Simulation summary

compound; space group; system; theory; result
Bi3Sb3Se4S2; P3m1; -; LDA; density of states within about 0.4 eV of the Fermi level 0.155 states/eV per atom
GaFe3Zr2; P6_3/mmc; -; r²SCAN; "density of states within about 0.4 eV of the Fermi level 0.631 states/eV per atom; spin polarisation near the Fermi level -11.38 %; largest spin moment on one atom 1.995 μB"
TaMnFe4; P63mc; -; rSCAN; "density of states within about 0.4 eV of the Fermi level 0.536 states/eV per atom; spin polarisation near the Fermi level 10.36 %; largest spin moment on one atom 3.434 μB"
MoReS2Te2; Imm2; +3% biaxial strain in the (001) plane; vdW-DF-C09; density of states within about 0.4 eV of the Fermi level 0.413 states/eV per atom
MoW2TaS8; Pmm2; -; GFN1-xTB (tight binding); "density of states within about 0.4 eV of the Fermi level 0.280 states/eV per atom; shear modulus (Hill average) 30.66 GPa; Young's modulus (Hill average) 78.76 GPa"
Co12NbTi3; Cmmm; at 5 GPa; PBEsol; density of states within about 0.4 eV of the Fermi level 1.226 states/eV per atom
NbTa3Co8; P3m1; -; LDA; density of states within about 0.4 eV of the Fermi level 1.388 states/eV per atom
InB5AsSb5; Cm; -; PBE; density of states within about 0.4 eV of the Fermi level 0.114 states/eV per atom